{"formula": "tetragonal LaTiAl₂O₆ (lanthanum titanium aluminum oxide)", "sg": "I4̄2m", "case": "at 1.5 GPa", "xc": "MACE-MPA-0 (machine-learned potential)", "cell volume per atom [Å3/atom]": 10.2}